According to BEEF-vdW, on RPBE's structures, the (001) face of Fe4Ni in Fmmm has a ΔE_ads of O* (DFT, BEEF-vdW) of -0.88 eV.

At the RPBE level, Sr2Pt10H in Cmm2 shows a RPBE adsorption energy of H of -0.70 eV.